compound	space group	system	method	remark	distance from the F atom to its nearest neighbour, Sb (charge +5) [Å]	distance from the F atom to its nearest neighbour, Sb (charge +3) [Å]
stibnite Sb2S3	Pnma, no. 62	interstitial fluorine atom	r2SCAN+rVV10	the guest may have taken a host atom's site	1.99	2.01